First-principles data

Calculations on the (110) surface of zinc-blende HgSe (thickness t = 17.4 Å) with r2SCAN yield an electron affinity (EA) of 5.2 eV.
With vdW-DF-cx, we obtain for a two-dimensional structure of W2MoS6 [Cm] (layer count 1) an ionization potential of 6.0 eV.
With PBEsol, we obtain for ordered Cs0.25Rb0.75H [Pm-3m] a formation energy per atom of -0.2 eV atom⁻¹.
With PBE, we obtain for V_Se^0 in a sheet of GaSe (36-atom supercell) an electron affinity (EA) of 4.7 eV.